DFT results

## C7H8O2Te (P-1), pressure: 1 GPa
LDA results
remark: doubtful
m_h* (harmonic average over directions): 1.637 mₑ

## TiNb3C2P2 (P3m1)
r²SCAN+rVV10+SOC results
formation energy per atom: -1.0 eV atom⁻¹

## Bi2Si3O9 (P63/m), at 2 GPa
PBEsol results
calculated smallest valence-to-conduction band gap at the same k-point: 3.429 eV

## Ru5CoNi2 (I4/mmm), pressure: 16 GPa
SCAN results
electronic density of states near the Fermi level (within about 0.2 eV): 0.963 states/eV per atom
spin polarization near the Fermi level: 0.65 %
maximum local spin moment: 1.665 μB

## VMn2GaO6 (R3), +0.8% biaxial strain parallel to (0001)
PBEsol results
net magnetization: 1.0 Bohr magnetons per atom

## CsKMoOF5 (Imm2), -1% biaxial strain parallel to (010)
PBEsol results
maximum local spin moment: 0.849 μB
E_strain: 0.618 meV/atom
average in-plane stress (tensile positive): -0.186 GPa

## Be6CdHgSe8 (F-43m)
MACE-MPA-0 (machine-learned potential) results
lowest q = 0 optical phonon frequency ν_opt (minus sign if imaginary): 50.66 1/cm

## Ga4NPAs2 (P3m1)
PET-OMAD-S (machine-learned potential) results
mean atomic volume: 19 A^3/atom

## ScBiO3 (Cc), under uniaxial strain of -0.75% in the [001] direction
MACE-MPA-0+D3(BJ) (machine-learned potential) results
E_strain: 0.413 meV/atom
uniaxial tensile stress (negative in compression): -1.263 GPa

## Ca2Ti2O5 (Pmmm)
r2SCAN results
electronic density of states near the Fermi level (within about 0.2 eV): 0.329 states/eV per atom

## Sr2ZrSnO6 (C2/m)
PBEsol results
lowest q = 0 optical phonon frequency ν_opt (minus sign if imaginary): 73.78 1/cm

## C18H8N4O2 (C2/m), +2% uniaxial strain along [100], other dimensions held
rVV10 results
remark: doubtful
electron effective mass m*: 1.32 mₑ